Calculated properties

Hf2RuGe2(100) surface in #127, 9.6 Å film by HSE06 -> density of states within about 0.2 eV of the Fermi level 0.485 states/eV per atom